First-principles data

At the r²SCAN level, Li₅CuN₂ (space group Immm) shows a total magnetic moment per atom of 0.00 μB per atom.

At the r²SCAN level, Sc₂Mn₃Rh (space group R3̄m) shows a mass per unit volume of 6.02 g/cc, an energy above the lowest-energy combination of other phases of 33 meV/atom, an atomization energy per atom of 4.26 eV atom⁻¹ and a total density of states (TDOS) at E_F of 0.73 per eV per atom.

According to HSEsol, AgBr₂ (space group C2/m) has a calculated smallest direct gap of 1.34 eV, a mass per unit volume of 4.97 g/cc and an energy above the lowest-energy combination of other phases of 53 meV/atom.

According to an independent-particle absorption spectrum (r²SCAN+D4, shifted to HSE06's gap), LiScSe₂ (space group C2/m) (gap: HSE06, wavelength: 589, thickness: 500) has a calculated energy of the absorption threshold above the fundamental gap of 0.87 eV, a polarization anisotropy of the absorption onset of 1.13 eV, an α at λ = 589 nm of 0.83 per μm, a photovoltaic efficiency limit for an absorber thickness of 500 nm of 19.8 %, an index of refraction at 589 nm of 3.03 and a Δn at 589 nm of 0.271.

According to HSE06, CaAl₂P₂ (space group R3̄m) has an enthalpy of formation of -0.85 eV atom⁻¹.

At the r²SCAN+U level, Ba₂CeTaO₆ (space group C2/m) shows an enthalpy of formation of -3.49 eV atom⁻¹.

According to r²SCAN+U, K₂Ni₂(SeO₃)₃ (space group R3m) has an enthalpy of formation of -1.33 eV atom⁻¹.

According to HSE06, Rb2Cu2TiSe4 (space group P222) has a calculated band gap of 1.76 eV.

At the r²SCAN+U level, Li₃CoFe₃O₈ (space group P1) shows a mass per unit volume of 3.50 g/cc and an energy above the lowest-energy combination of other phases of 112 meV/atom.

At the r²SCAN level, CsAu (space group P-62m) shows an enthalpy of formation of -0.28 eV atom⁻¹.

At the r²SCAN+D4 level, SCl4 (space group P-1) shows a total (electronic + ionic) dielectric constant of 8.5.

According to PBEsol+DMFT at 600 K with a fixed double counting, paramagnetic, TiCo₂Zn (space group Fm3̄m) (double counting: fixed, kelvin: 600) has an E_g (DMFT, paramagnetic) of 0.0 eV, a m*/m_DFT from DMFT of 1.3, a γ per formula unit (DMFT) of 2.0 mJ/(mol K²), a maximum single-axis long-lived local moment of the paramagnetic phase from DMFT of 0.1 Bohr magnetons and a largest instantaneous local magnetic moment along one axis from DMFT of 1.62 Bohr magnetons.